Calculated properties

Q: What does r2SCAN + T-matrix and Boltzmann transport give for a substitutional Si impurity at the Se site in zinc-blende ZnSe [F-43m] (charge q = 0, 2S = 2) (remark: this method missed its lab check; leaves out scattering by the defect's spin or reorientation; rough, as its electronic state depends on the k-points)?
A: The phonon thermal conductivity at 300 K and a defect density of 1 × 10¹⁷ cm⁻³ is 18.1 W/mK, the lattice thermal conductivity (LTC) with 1 × 10^18 defects/cm^3 at T = 300 K is 17.6 W/mK, the κph (T = 300 K, n_def = 1 × 10¹⁹ cm⁻³) is 15.0 W/mK, the κ_latt(300 K) at a defect concentration of 1×10²⁰ cm⁻³ is 9.09 W/mK and the κph (T = 300 K, n_def = 1 × 10²¹ cm⁻³) is 3.35 W/mK.

Q: What does PBEsol (partly with r2SCAN force constants) + T-matrix and Boltzmann transport give for a substitutional Au impurity at the Hf site in m-HfO2 (q = -3, Au relaxed into a vacancy–Au_i-like complex, phonon–electron scattering omitted, n_def = 1 × 10^20 cm^-3, directional avg.) (remark: the same calculation in r2SCAN missed its lab check on dopants that give free carriers; the host's anharmonic force constants fit less well than usual)?
A: The phonon thermal conductivity at 300 K with the defect's mass mismatch but unchanged force constants is 13.1 W/mK.

Task: estimate the r2SCAN + T-matrix and Boltzmann transport result for interstitial Ta in wurtzite GaN [P63mc] (charge +3, no free-carrier scattering, 1e20 defects/cm³, averaged over directions) (remark: this method missed its lab check on dopants that give free carriers; the defect's scattering is probably a little low).
Answer: κ_lat at 300 K with defect-induced IFC changes alone (defect mass set to zero) 54.0 W/mK

Task: estimate the r2SCAN + T-matrix and Boltzmann transport result for a substitutional La impurity at the C site in 4H-SiC (4H polytype, off-center La on the hexagonal C site, charge state +3, free-carrier scattering neglected, defect concentration 1×10²⁰ cm⁻³, directionally averaged) (remark: this method missed its lab check on dopants that give free carriers; the defect's scattering is probably a little low).
Answer: κL (300 K, boundary MFP 20 nm) 20.4 W/mK, κL (300 K, boundary MFP 100 nm) 36.3 W/mK and κL (300 K, boundary MFP 1000 nm) 50.9 W/mK